compound  space group  case  functional  remark  result
RuTiSi  Ima2, orthorhombic  crystal structure from r2SCAN, cell edges c, a, b in order of increasing length  r²SCAN+SOC  -  ⟨vF⟩ 2.82 ×10⁵ m/s
P interstitial in a-Ti42C17N41  -  largest interstitial voids as initial sites, relaxed, arithmetic mean over sites  r2SCAN meta-GGA  a learned potential made the glass  Bader charge of P at its equilibrium site 0.29 e; Bader volume of P at rest 17.9 Å3; local moment on the P atom at its resting site 0.0 μB; relaxed NN distance around P 1.76 angstrom